DFT results

| compound | case | theory | remark | total energy with respect to the polar structure [meV per 4-atom cell] |
|---|---|---|---|---|
| monolayer PbSnTe2 in the SnS structure, Sn and Te on top, Pb and Te at the bottom | in a form with no polar shift, on the polar form's lattice | GGA-PBEsol | not checked against measurements; it has no polar well | 0.00 |